{"formula": "α-Al2O3", "sg": "R-3c", "case": "C on O's site next to interstitial H, net spin 0 μB at charge +3 and 1 μB at charge +2, in a metastable form at charge +2", "xc": "r2SCAN", "remark": "it has rearranged away from the named sites; one charge is never the lowest (negative U)", "offset ΔQ of the potential energy curve minima for charge states +3 and +2 [amu^½ Å]": 3.44, "ΔR_max between charge states +3 and +2 [angstrom]": 0.66}
{"formula": "hexagonal GeO2", "case": "B at the Ge position (B_Ge), net spin 1 μB at charge 0 and 0 μB at charge -1", "xc": "DD-r²SCAN", "offset ΔQ of the potential energy curve minima for charge states 0 and -1 [amu^½ Å]": 6.17, "ΔR_max between charge states 0 and -1 [angstrom]": 0.70}
{"formula": "α-quartz SiO2", "case": "complex of C at the O position and the K interstitial (C_O–K_i), net spin 0 μB at charge +3 and 1 μB at charge +2", "xc": "r2SCAN", "remark": "it has rearranged away from the named sites; the same atoms are lower as another defect; the pair isn't bound at some charges; an unsure charge correction", "offset ΔQ of the potential energy curve minima for charge states +3 and +2 [amu^½ Å]": 8.12, "ΔR_max between charge states +3 and +2 [angstrom]": 0.71}
{"formula": "interstitial H near the interface of amorphous Al2O3 on monolayer WSe2", "case": "0.4 Å into the monolayer WSe2 from interface 2, bonded to 1 O at charge +1, bonded to 2 Al at charge -1", "xc": "HSE06+D3(BJ)", "remark": "one site in one model; its depth differs with its charge; this method missed its lab check; includes rebonding", "total mass-weighted displacement, +1/-1 [amu^½ Å]": 8.9}
{"formula": "S vacancy near the interface of an amorphous SiO2 layer on a MoS2 monolayer", "case": "1.5 Å into the monolayer MoS2 from interface 2, at a site bonded to 3 Mo", "xc": "HSE06+D3(BJ)", "remark": "one site in one model; a nearby site is lower; the defect moves or rebonds away from this site; includes a wider rearrangement of the stack; not converged with the cell's size; a broken-symmetry spin state; this method missed its lab check", "total mass-weighted displacement, 0/-1 [amu^½ Å]": 3.6}
{"formula": "zinc blende Si0.5Ge0.5", "sg": "F-43m, no. 216", "case": "complex of P at the Si position and a Si vacancy defect (P_Si–Vac_Si), an ordered alloy, net spin 2 μB at charge -1 and 1 μB at charge -2", "xc": "r2SCAN", "remark": "the same atoms are lower as another defect; the spin is unsure", "offset ΔQ of the potential energy curve minima for charge states -1 and -2 [amu^½ Å]": 2.87, "ΔR_max between charge states -1 and -2 [angstrom]": 0.16}
{"formula": "tungstenite (WS2)", "sg": "P63/mmc, no. 194", "case": "C at the S position (C_S), net spin 0 μB at charge 0 and 1 μB at charge -1", "xc": "HSE06", "offset ΔQ of the potential energy curve minima for charge states 0 and -1 [amu^½ Å]": 0.92, "ΔR_max between charge states 0 and -1 [angstrom]": 0.11}
{"formula": "diamond cubic Si", "case": "complex of S on a lattice site and the O interstitial (S_Si–O_i), net spin 0 μB at charge +2 and 1 μB at charge +1", "xc": "HSE06", "offset ΔQ of the potential energy curve minima for charge states +2 and +1 [amu^½ Å]": 2.48, "ΔR_max between charge states +2 and +1 [angstrom]": 0.24}
{"formula": "H at an interstitial site near the interface between the WS2 monolayer and its amorphous HfO2 overlayer", "case": "6.0 Å into the amorphous HfO2 from interface 1, bonded to 1 O at charge +1, bonded to 2 Hf at charge -1", "xc": "HSE06+D3(BJ)", "remark": "one site in one model; one charge is only metastable; not converged with the cell's size; its depth differs with its charge; this method missed its lab check; includes rebonding", "total mass-weighted displacement, +1/-1 [amu^½ Å]": 11.6}
{"formula": "V_Ge near the interface of SiO2 on a strain-relaxed Si0.25Ge0.75(001) substrate", "case": "3.3 Å into the Si0.25Ge0.75 from interface 2, at a site bonded to 3 Ge + 1 Si", "xc": "HSE06", "remark": "one site in one model; a metastable level; the defect moves or rebonds away from this site; its rebonding leaves an atom further out short of a bond; not converged with the cell's size; this method missed its lab check; includes rebonding", "total mass-weighted displacement, -3/-4 [amu^½ Å]": 21.1}
{"formula": "4H-SiC", "sg": "P63mc, no. 186", "case": "complex of S at the C position and the N interstitial (S_C–N_i), on the hexagonal site of C, net spin 1 μB at charge 0 and 0 μB at charge -1, in a metastable form at charge -1", "xc": "r2SCAN", "remark": "one charge is never the lowest (negative U); one charge would lose its carrier to a band", "offset ΔQ of the potential energy curve minima for charge states 0 and -1 [amu^½ Å]": 0.81, "ΔR_max between charge states 0 and -1 [angstrom]": 0.10}
{"formula": "zinc blende GaAs", "case": "complex of B at the Ga position and an As vacancy defect (B_Ga–Vac_As), net spin 1 μB at charge 0 and 0 μB at charge -1, in a metastable form at charge 0", "xc": "HSE06", "remark": "the same atoms are lower as another defect; the pair isn't bound at some charges", "offset ΔQ of the potential energy curve minima for charge states 0 and -1 [amu^½ Å]": 8.26, "ΔR_max between charge states 0 and -1 [angstrom]": 0.71}